{"compound": "reaction N2H4* → 2 NH2* on Mo(110) precovered with 1.7 PhEt per nm²", "system": "1.75 nm² cell, PhEt: ethylbenzene", "method": "RPBE//rev-vdW-DF2", "remark": "the search may have missed a lower arrangement of the layer; any barrier to entering the layer is left out", "Ea,app (from the gas-phase reactant) [eV]": -0.02}
{"compound": "bond-breaking step HCOOH* → HCOO* + hydrogen adatom on rhodium (111) with a preadsorbed CO density of 9.9 nm⁻²", "system": "supercell area of 1.01 nm²", "method": "RPBE//rev-vdW-DF2", "remark": "the barrier may be too high, as the path starts above the reactants' lowest state; any barrier to entering the layer is left out", "Ea,app (from the gas-phase reactant) [eV]": 1.41}
{"compound": "HCN* → CH* + N* on Ru(0001) precovered with 7.9 F/nm²", "system": "supercell area of 1.02 nm²", "method": "RPBE//rev-vdW-DF2", "remark": "the layer rearranges into a higher form than its reference, and a lower one may exist; the barrier may be too low, as DFT didn't follow the whole path; any barrier to entering the layer is left out", "Ea,app (from the gas-phase reactant) [eV]": 0.64}
{"compound": "surface reaction SiH2Br2_ads → SiHBr2_ads + H_ads on C54-type TiSi2(131) terminated by both Si and Ti atoms (axis convention a < b < c)", "method": "RPBE//rev-vdW-DF2", "remark": "the barrier may be too low, as DFT didn't follow the whole path; it probably has a faster way to split", "Ea,app (from the gas-phase reactant) [eV]": -0.40}
{"compound": "reaction Ir(C2H4)2(acac)* → Ir(C2H4)(acac)* + C2H4* on Ir(211) precovered with 4.4 Al per nm²", "system": "1.82 nm² cell, acac: acetylacetonate", "method": "rev-vdW-DF2", "remark": "this method missed its lab check on clean surfaces' barriers; DFT didn't follow the whole path", "Ea,app (from the gas-phase reactant) [eV]": -2.95}